Simulation summary

r2SCAN molecular dynamics gives the recoil ejection of CuH from the surface of clean Cu(111) + 4.6 H/nm² (outward-normal kick to the whole CuH group incl. shared ligands, 9 Cu-Cu, 1 Cu-H and 2 H-Cu bonds to the surface, Cu 0.91 Å below the highest atom, 0.66 nm² cell, 0 K, single trajectory at 5.276 eV recoil) a max atomic displacement (slab atoms, at the time of CuH escape) of 1.07 Å.